Ga2AsI (Cm, No. 8), nanosheet, 1 layer thick | PBEsol+D3(BJ) (remark: doubtful) | E_vac − E_VBM: 4.5 eV
ZrTiSi2 (010) surface (P21/m, No. 11), 5.5 Å thick film | PBEsol | nearest-neighbor distance averaged over all atoms: 2.486 Å | z_max − z_min of the slab's atomic positions: 3.891 Å | shortest nearest-neighbor distance: 2.369 Å
Ni3Fe, (111) slab, ≈8 Å thick, Ni → Co substitution at the outermost Ni sites | AM05 (remark: doubtful) | spin polarization near EF: -69.48 %
FeB-type HfSi (100) surface, 3.4 Å thick film | PBEsol | workfunction: 3.2 eV
MnVO4 (Cmmm, No. 65) | RPBE | magnetic moment: 0.7 μB/atom
SrFCl (11-20) surface (P63/mmc, No. 194), 6.2 Å thick film | SevenNet-0 (machine-learned potential) | surface energy γ: 0.6 J/m2
hcp Ni (0001) surface (P63/mmc, No. 194), 16.3 Å thick film | PBEsol | magnetic moment: 0.7 μB/atom
NaTiNBr (R3m, No. 160), S-on-Br substitution, 25% S substitution | PBEsol | DOS within ~0.4 eV of EF: 0.505 states/eV per atom | spin polarization near EF: 23.17 % | cell spin magnetic moment: 1.551 Bohr magnetons | largest atomic spin magnetic moment: 0.449 Bohr magnetons
Ti3NbCN3 (R3m) | MACE-MPA-0 (machine-learned potential) | E_form: -1.4 eV atom⁻¹
EuTiO3 (I4/mcm), N substituting for O (6-fold site), 16.7% N | PBEsol | DOS within ~0.4 eV of EF: 0.631 states/eV per atom | spin polarization near EF: 97.71 % | cell spin magnetic moment: 13 Bohr magnetons | largest atomic spin magnetic moment: 6.296 Bohr magnetons
pyrite-type PtP2 (Pa-3) | LDA (remark: doubtful: it includes the strain energy of another functional's geometry) | E_form: -0.8 eV atom⁻¹
Ga2TeSe (P-6m2, No. 187), As-on-Se substitution, 25% As substitution | PBE+D3(BJ) | unit-cell parameter a: 3.949 Å | unit-cell parameter c: 15.89 Å | mean dopant–neighbour distance over the 3 closest atoms: 2.469 Å | change in average atomic volume: -1.444 %
ScAuGe (P63mc, No. 186), neutral antisite Sc on the Ge sublattice, 36-atom supercell, elemental reference states | r2SCAN | defect formation energy: 1.8 eV
Zr2IrAuSn2 (11-20) surface (R3m, No. 160), 9.0 Å thick film | PBE (remark: doubtful: it includes the strain energy of another functional's geometry) | surface energy γ: 1.6 J/m2
tetragonal GeAs (100) surface, 13.1 Å thick film | WC | DOS within ~0.2 eV of EF: 0.455 states/eV per atom
lacunar spinel V4GaS8 (001) surface (F-43m, No. 216), 9.7 Å thick film | r2SCAN (remark: doubtful: it includes the strain energy of another functional's geometry) | surface energy γ: 0.4 J/m2